Simulation summary

Bi3S4Cl (space group No. 11), (100) facet by r2SCAN meta-GGA => surface energy 0.1 J/m²
CdAg2SiTe2Se2 (space group No. 5), (310) facet by r²SCAN+rVV10 => surface energy 0.4 J/m²
Al2BeSiAs4 (space group No. 82), (100) facet by r2SCAN meta-GGA => surface energy 1.2 J/m²
Cd2Li3SiAs (space group No. 115), (110) facet by r2SCAN meta-GGA => surface energy 0.7 J/m²
Al2Os2RuGe3 (space group No. 118), (111) facet by r2SCAN meta-GGA => surface energy 2.1 J/m²
AgLaCaSeS2 (space group No. 160), (01-15) facet by r2SCAN meta-GGA => surface energy 0.5 J/m²
BaBiSe3 (space group P212121), (010) surface by r2SCAN meta-GGA => surface energy 0.4 J/m²
YSbS3 (space group No. 62), (100) facet by r2SCAN meta-GGA => surface energy 0.3 J/m²